DFT results

La₂YRh₃C₆ (C2) | DFT (r2SCAN) | average distance from Y to its 14 nearest neighbors 2.939 Å | average distance from La to its 14 nearest neighbors 2.964 Å